First-principles data

When [VO2(OH)2]⁻ + C2H2O4 = [VO2(C2O4)(H2O)]⁻ + H2O (aqueous) (ligand, in any protonation state: oxalate) is calculated with LC-ωPBE-D3(BJ)/SMD//B3LYP-D4 with no outer waters (remark: not checked against measurements, and ωB97M-V/SMD's mean absolute error on binding constants is 8.1 log units), the log10 equilibrium constant (25 °C) is 8.0.
When an O vacancy near the interface of Al2O3 on GaN(0001) (0.8 Å into the amorphous Al2O3 from interface 1, the Ga face, (0001), of GaN against Al2O3, at a site bonded to 2 Al + 1 Ga) is calculated with HSE06 hybrid DFT (remark: one site in one model; this method missed its lab check), the Fermi contact coupling of 69Ga at the atom carrying the most spin, charge state +1 is 1492.4 MHz.
When the reaction cyclo[CH(SiH)CHCHCHCH]* → cyclo[CH(Si)CHCHCHCH]* + H* on Si-terminated TaSi2(10-12) is calculated with rev-vdW-DF2 (remark: not checked against measurements), the surface reaction energy ΔE, each adsorbate in its own cell is -0.21 eV.
When gaseous ZnF2 (name: zinc difluoride) is calculated with ωB97X-D3(BJ), the E_ZPE is 0.105 eV.
We ran r2SCAN meta-GGA on an As dangling bond (backed by one As, one Ga and one In) with O in place of the As near the interface of Al2O3 on As-terminated In0.5Ga0.5As(001) (0.9 Å into the In0.5Ga0.5As from interface 1, the upper As-terminated (001) face of In0.5Ga0.5As against Al2O3) (remark: one site in one model; one charge is only metastable; the same calculation in HSE06 missed its lab check) and found that its ε(+1/0) − E_VBM, In0.5Ga0.5As is -0.28 eV.
We ran optB88-vdW//r2SCAN+rVV10 on the reaction O-H* + Si3H8 → O-SiH2(SiH3)* + SiH4 on a-Si2N2O surface with 1.7 NH2 nm⁻², 3.4 OH nm⁻² and 3.4 NH nm⁻² (in-plane cell area 1.18 nm²) (remark: not checked against measurements; its edge-sharing tetrahedra may be unusually reactive; one patch of a glass that a learned potential made; the slab has a lower form) and found that its energy change of reaction from isolated reactants to adsorbed products is -1.35 eV, its E(separated products) − E(separated reactants) is -1.27 eV and its energy required to desorb the gaseous product is 0.08 eV.
We ran RPBE//rev-vdW-DF2 on the elementary step Al(C2H5)Cl2* + * → Al(C2H5)Cl* + Cl* on Al3Ta(110) with Al termination and found that its activation energy from the adsorbed reactant is 0.37 eV and its transition-state level on the energy profile, with the gas-phase reactant as zero is -0.71 eV.
When Ru(0001)-supported Pd3 cluster (most stable flat-lying geometry) is calculated with r2SCAN+rVV10, the r_min(Pd-Pd) within the cluster is 2.77 Å, the nearest-neighbour distance to surface Ru is 2.60 Å, the net Bader charge of the cluster is -0.44 e, the cluster net spin magnetic moment from Hirshfeld analysis is 0.0 Bohr magnetons and the adhesion energy relative to the free cluster frozen in its supported geometry (positive = bound) is 9.40 eV.
When Mo (single atom) / free-standing pristine 1L 1T-PtS2 is calculated with HSE06+rVV10 on r2SCAN+rVV10 geometries (remark: not checked against measurements; a trap on the path costs more to leave; this method shows no barrier at that structure), the energy barrier for passing through the monolayer from the landing site is -0.01 eV.
We ran rev-vdW-DF2//r2SCAN+rVV10 on the reaction O-Hf(NEtMe)3* + H2O + H2O → O-Hf(NEtMe)2(OH)* + HNEtMe + H2O (co-reactant's ligand exchange; following O-H* + Hf(NEtMe)4 → O-Hf(NEtMe)3* + HNEtMe; the grafted Hf is bonded to one O and one OH of the surface) on low-cristobalite SiO2(101) with 4.9 single silanol groups per square nanometre (in-plane supercell area 1.63 nm²) (remark: not checked against measurements) and found that its co-adsorption energy of both molecules before reaction, negative if bound is -1.24 eV, its E(separated products) − E(separated reactants) is -0.37 eV, its reaction energy from separated reactants to separated products, best site found is -0.59 eV, its E_rxn with the gaseous product still adsorbed, relative to the separated reactants is -1.39 eV and its total E_des of the two product gases is 1.02 eV.
When [Al(SO4)(H2O)5]⁺ in aqueous solution (octahedral, singlet, ligand bound by 1 sulfuryl O; ligand, in any protonation state: sulfate) is calculated with B3LYP-D4/C-PCM with no outer waters, the O-H bond distance (most positive H) is 0.973 Å, the E_ZPE is 382.3 kJ mol⁻¹ and the Al coordination number is 6.
We ran PBE0-D3(BJ)/SMD//B3LYP-D4 with no outer waters on the aqueous conversion of [MoO2(C2O4)2]²⁻ (distorted octahedral, singlet, ligand bound by 4 carboxyl O) to [MoO2(C2HO4)(C2O4)(OH)]²⁻ (octahedral, singlet, ligand bound by 3 carboxyl O, protonated at carboxyl O) (balanced by liquid water; ligand, in any protonation state: oxalate) (remark: not checked against measurements) and found that its standard free energy change ΔG° at 25 °C is 23.7 kJ mol⁻¹.
When the gas-phase ion-pair formation e⁻ + BMeI2 → BI2⁺ + CH3⁻ + e⁻ is calculated with r2SCAN-D4//ωB97X-D3(BJ) (remark: not checked against measurements), the thermodynamic energy threshold E_thr at 0 K is 11.05 eV.
We ran PBEsol (partly with r2SCAN force constants) + T-matrix and Boltzmann transport on F_i in beta-Ga2O3 (charge state -1, free-carrier scattering neglected, defect concentration 1 × 10²⁰ cm⁻³, T = 300 K, RTA) (remark: the same calculation in r2SCAN missed its lab check on dopants that give free carriers; the defect's scattering is probably a little low) and found that its vibrational frequency below which modes carry 50% of the phonon heat flux is 2.0 THz and its phonon mean free path Λ corresponding to a normalized cumulative thermal conductivity of 50% is 80 nm.
We ran transition-state theory on HSE06-D3(BJ)//r2SCAN+rVV10 on the ligand transfer F* + AlCl(CH3)2 → Cl* + AlF(CH3)2, which hands Cl to a top Al atom (originally bonded to 4 F and 2 O) on non-crystalline AlOF (1.39 nm² slab cell) (remark: r2SCAN+rVV10 missed its lab check on barriers; a higher saddle may lie on the way; a lower path may exist; one site of one small amorphous model; the barrier may be largely the molecule's release from another site; the products lie above the transition state; the starting site has a lower form) and found that its log10 of the surface reaction rate constant in s⁻¹ at 150 °C, from the adsorbed state is -8.5, its log10 of the surface reaction rate constant in s⁻¹ at 250 °C, from the adsorbed state is -4.5 and its log10 of the surface reaction rate constant in s⁻¹ at 350 °C, from the adsorbed state is -1.9.
When the (In_Ga–V_Ga) defect complex in wurtzite GaN (in the most stable geometry along its diffusion pathway) is calculated with DFT (PBEsol) (remark: a rival form or path lies close; not checked against measurements), the min eig(P_ij), elastic dipole tensor, q = -3, E_F − E_VBM = 0 (positive for expansion) is 10.4 eV, the middle principal elastic dipole moment at charge -3, Fermi level at VBM (sign convention: positive expands the crystal) is 10.8 eV and the most positive principal value of the elastic dipole tensor for charge state -3, Fermi level pinned at the VBM (positive for an expansive defect) is 17.6 eV.